r2SCAN+rVV10 run on a free-standing (001) film of 10 cation layers cut from rutile (P42/mnm) TiO2, 2×2 cell, with 4 × (O replaced by 2 F) on each face per 84 Å² cell (remark: not checked against measurements; these methods wrongly put other TiO2 phases below rutile) finished: E_rel (ref. bulk P42/mnm rutile + free HF + free H2O, T = 0 K) = -7.1 meV per cation